When Gd2IrO6 (space group P212121) (at 600 K) is calculated with r2SCAN, the wavenumber below which vibrational modes carry 50% of the heat current is 43 cm-1 and the wavenumber below which vibrational modes carry 90% of the heat current is 96 cm-1.
We ran r2SCAN+U on Mg3ZnV8O16 (space group C2) (for T = 300 K) and found that its wavenumber below which vibrational modes carry 50% of the heat current is 75 cm-1 and its wavenumber below which vibrational modes carry 90% of the heat current is 132 cm-1.
We ran r2SCAN on Lu4Hf3O12 (space group P-1) (for T = 300 K) and found that its wavenumber below which vibrational modes carry 50% of the heat current is 51 cm-1 and its wavenumber below which vibrational modes carry 90% of the heat current is 142 cm-1.
We ran r2SCAN on Zr3O3N2 (space group Cm) (for T = 300 K) and found that its wavenumber below which vibrational modes carry 50% of the heat current is 69 cm-1 and its wavenumber below which vibrational modes carry 90% of the heat current is 202 cm-1.
We ran r2SCAN on Ta6S (space group P-1) (at 300 K) and found that its wavenumber below which vibrational modes carry 50% of the heat current is 51 cm-1 and its wavenumber below which vibrational modes carry 90% of the heat current is 131 cm-1.
We ran r2SCAN on SrAl2Si2O8 (space group P-3c1) (for T = 600 K) and found that its wavenumber below which vibrational modes carry 50% of the heat current is 89 cm-1 and its wavenumber below which vibrational modes carry 90% of the heat current is 426 cm-1.
When β-CuB4O7 (for T = 300 K) is calculated with r2SCAN, the wavenumber below which vibrational modes carry 50% of the heat current is 108 cm-1 and the wavenumber below which vibrational modes carry 90% of the heat current is 337 cm-1.
We ran r2SCAN on Ag2CdO4 (space group I4_1/amd) (for T = 300 K) and found that its wavenumber below which vibrational modes carry 50% of the heat current is 80 cm-1 and its wavenumber below which vibrational modes carry 90% of the heat current is 205 cm-1.